orthorhombic HfTiO₄ (space group P2₁2₁2, No. 18) by r2SCAN (remark: signs depend on the cell's orientation) → piezoelectric strain coefficient (d14) -5.1 pC/N, piezoelectric strain coefficient (d25) -4.4 pC/N, piezoelectric strain coefficient (d36) 4.0 pC/N
monoclinic SrCaLaBiO₆ (space group Pc, No. 7) by r2SCAN (remark: signs depend on the cell's orientation) → piezoelectric strain coefficient (d31) 0.4 pC/N, piezoelectric strain coefficient (d32) -1.3 pC/N, piezoelectric strain coefficient (d33) -0.2 pC/N, piezoelectric strain coefficient (d35) 3.3 pC/N
monoclinic Bi₅CuS₈ (space group C2, No. 5) by r2SCAN (remark: signs depend on the cell's orientation) → piezoelectric strain coefficient (d34) 3.7 pC/N, piezoelectric strain coefficient (d36) -6.7 pC/N
monoclinic Mn₆OF₁₁ (space group Cm, No. 8) by r2SCAN+U and HSE06 (remark: signs depend on the cell's orientation) → piezoelectric strain coefficient (d11) -0.6 pC/N, piezoelectric strain coefficient (d12) 1.2 pC/N, piezoelectric strain coefficient (d13) -0.7 pC/N, piezoelectric strain coefficient (d15) -2.9 pC/N, piezoelectric strain coefficient (d24) -2.7 pC/N, piezoelectric strain coefficient (d26) 3.5 pC/N